First-principles data

We ran r²SCAN+D3(BJ) on cubic cadmium sulphide in F$\bar{4}$3m (-1.5% biaxial strain in the (001) plane, other dimensions held) and found that its energy difference ΔE with respect to the unstrained lattice is 5.089 meV per atom and its mean in-plane stress (negative in compression) is -2.128 GPa.